First-principles data

Pt(MeCp)Me3 adsorbed on fluorinated monoclinic HfO2(-111), with 18.3 F per nm², 0.76 intact molecules per nm² by r2SCAN+rVV10 (remark: the surface is metastable, as it has a lower form; a bond of the surface opens) => surface preparation energy (distortion to the adsorption geometry) 0.26 eV, adsorbate deformation energy 0.04 eV, interaction energy of the strained adsorbate and surface in the distortion/interaction analysis -1.06 eV, non-local dispersion part of the adsorption energy -0.53 eV